First-principles data

1. Chevrel-phase Mo<sub>3</sub>Te<sub>4</sub>, r2SCAN-optimized geometry: HSE06 + Boltzmann transport with a constant mean free path (remark: the same calculation in r2SCAN missed its lab check; its Fermi surface is small, so slight doping could change this greatly; this method found a gap on its coarse mesh, which may be false; the mean Hall coefficient's sign depends on the scattering that is assumed) 295 K ordinary Hall coeff. (low field, B along a, − for electrons, + for holes) -58.6 ×10⁻¹⁰ m³/C, weak-field ordinary Hall constant at 295 K for a c-axis field (positive if hole-like) 100 ×10⁻¹⁰ m³/C, direction-averaged ordinary low-field Hall coefficient R<sub>H</sub> at 295 K (negative for electrons) -5.62 ×10⁻¹⁰ m³/C
2. isolated slab with 8 metal-atom layers built from bulk ferroelectric Pca21 ZrO<sub>2</sub> in the (011) orientation, polar c axis, 3 NH substituting for O per face in a 38 Å² surface cell: HSE06 on r²SCAN+rVV10 geometries (remark: not checked against measurements) bulk energy of the parent phase with respect to monoclinic P21/c bulk 62.7 meV per cation
3. SiO<sub>2</sub> layer on the (110) surface of silicon, O atom (bonded to 1 H at 0.99 Å and 2 Si at 1.74 to 1.75 Å; bonded to the added H; 3.5 Å into the amorphous SiO2 from the interface) at interstitial H (charge +1; 4.3 Å into the amorphous SiO2 from the interface) in a stack: PBEsol ΔSCF on HSE06 geometries (remark: atoms' shifts narrowly missed their lab check; one small model of the interface) O 1s core-level shift relative to the same atom in the defect-free structure 3.60 eV, initial-state term of ΔE<sub>B</sub>(O 1s) relative to the same atom in the defect-free model 3.51 eV, final-state term of ΔE<sub>B</sub>(O 1s) relative to the same atom in the defect-free model 0.09 eV
4. SiF<sub>3</sub>I surface species on NiSi(010) with Ni and Si in the outermost layer (axis lengths b < a < c): RPBE//rev-vdW-DF2 (remark: the same calculation in rev-vdW-DF2 missed its lab check) energy of adsorption (negative = exothermic) 0.23 eV, formation energy ΔE<sub>f</sub> with respect to gaseous HF, SiH<sub>4</sub>, HI and H<sub>2</sub> -3.75 eV
5. gas-phase protolysis Cu(acac)2 + HI → Cu(acac)I + Hacac, Hacac: acetylacetone (enol), acac: acetylacetonate: transition-state theory with Eckart tunneling on PW6B95-D3(BJ)//ωB97X-D3(BJ) (remark: the same calculation in ωB97M-V missed its lab check on rates; overstated, as the saddle lies below the reactants) log10 k<sub>HPL</sub> at 100 °C (k in cm³/molecule/s) -14.2, log10 k<sub>HPL</sub> at 200 °C (k in cm³/molecule/s) -14.1, log10 k<sub>HPL</sub> at 300 °C (k in cm³/molecule/s) -14.1, log10 k<sub>HPL</sub> at 400 °C (k in cm³/molecule/s) -14.0
6. non-crystalline In–Ga–Zn oxide with [In]:[Ga]:[Zn] = 3:1:1, In atom (bonded to 6 O; 3.82 Å from the defect) at interstitial H (charge +1; as a hydroxyl; nearest metals Ga at 2.4 Å, Zn at 2.7 Å, Zn at 2.8 Å, Zn at 2.9 Å and Ga at 3.0 Å): HSE06 on r²SCAN geometries (remark: such values missed their lab check, which had only other elements; a learned potential made the glass) ¹¹⁵In quadrupolar coupling constant C_Q 209 MHz
7. bare monoclinic HfO2(-111), one impact of a neutral 35 eV Ar atom, incident along the normal, aimed at a point 0.1 Å from the middle of the widest gap between the top atoms, on a line that passes 0.30 Å from O 2.0 Å below the top and 1.78 Å from Hf 1.5 Å below the top, slab at 0 K, at the moment of the greatest force on the projectile: r²SCAN+rVV10 on r²SCAN geometries (remark: not checked against measurements; one trajectory, not a mean) potential energy V (zero for the slab at rest with the projectile far away) 17.16 eV
8. aqueous [B(C2O4)(OH)2]⁻, tetrahedral, singlet, ligand bound by 2 carboxyl O; ligand, in any protonation state: oxalate: B3LYP-D4/C-PCM with no outer waters highest harmonic frequency 3826 cm⁻¹